{"compound": "substitutional Ga on the Si site near the interface of SiO2 on the polar faces of Al0.25Ga0.75N", "system": "5.8 Å from the N-face Al0.25Ga0.75N (000-1) interface (interface 2) into the amorphous SiO2, bonded to 4 O", "method": "DFT-HSE06", "remark": "one site in one model; a metastable level; includes a wider rearrangement of the stack; involves a charge at which the stack's own anions bond to each other; not converged with the cell's size; this method missed its lab check", "transition level above valence band of Al0.25Ga0.75N (+2/0) [eV]": 0.75}
{"compound": "nitrogen vacancy with an added oxygen atom near the interface of Si3N4 deposited on the polar faces of Al0.25Ga0.75N", "system": "in Al0.25Ga0.75N, 1.4 Å from the metal-polar Al0.25Ga0.75N(0001)/Si3N4 interface (no. 1)", "method": "HISS", "remark": "one site in one model; the same calculation in HSE06 missed its lab check", "transition level above valence band of Al0.25Ga0.75N (+1/-1) [eV]": 4.48}
{"compound": "interstitial H near the interface of Al2O3 on Al0.25Ga0.75N(0001)", "system": "4.8 Å into the amorphous Al2O3 from interface 1, the Ga face, (0001), of Al0.25Ga0.75N against Al2O3, bonded to 1 O at charge +1, bonded to 1 Al at charge -1", "method": "TASK", "remark": "one site in one model; a metastable level in HSE06; the H stays a proton, with its electrons on the stack's own atoms; the same calculation in HSE06 missed its lab check", "transition level above valence band of Al0.25Ga0.75N (0/-1) [eV]": 1.11}
{"compound": "near-interface Ga vacancy in a pseudomorphic Al0.25Ga0.75N/GaN(0001) heterostructure", "system": "interface 2: N-polar GaN(000-1) against Al0.25Ga0.75N, site 4.2 Å into GaN with 4 N neighbours", "method": "DFT-HSE06", "remark": "one site in one model; the defect moves or rebonds away from this site; includes a wider rearrangement of the stack; this method missed its lab check", "transition level above valence band of Al0.25Ga0.75N (+3/0) [eV]": 1.03, "transition level below conduction band of Al0.25Ga0.75N (+3/0) [eV]": 2.69}